1. α-cristobalite SiO2(101) slab bearing 4.9 single silanols (≡Si-OH) per square nanometer of surface, band of the O-H stretch of OH bonded to Hf and Si (one mode per cell) at the reacting site after the step O-HfCl3* + MeNH2 → O-HfCl2(NHMe)* + HCl (earlier: HfCl4 binds at O-H and loses Cl as HCl), 1.6 nm² cell: rev-vdW-DF2 (remark: not checked against measurements; the product may have lower forms) out-of-plane IR intensity per cell 14 km/mol